Computed values

| Compound | System | Theory | Remark | Result |
|---|---|---|---|---|
| monoclinic (P21/c) HfO2 with Te on 3.12% of the cation sites | stress-free, one quasi-random Hf31TeO64 cell | r2SCAN+rVV10 | - | effective coordination number (ECN) of Te 4.3; mean bond length around Te 2.043 Å; effective coordination number (ECN) of Hf 6.7; mean bond length around Hf 2.127 Å; effective coordination number (ECN) of O 3.4; mean bond length around O 2.127 Å |
| Te-substituted anatase TiO2 (1 Te on Ti sites per 16 formula units) | fully relaxed, space group C2 | r2SCAN+rVV10 | not checked against measurements; functionals give different space groups | ECN of Te 5.8; largest Te displacement magnitude u_max from ideal positions 0.01 Å; largest O displacement magnitude u_max from ideal positions 0.22 Å |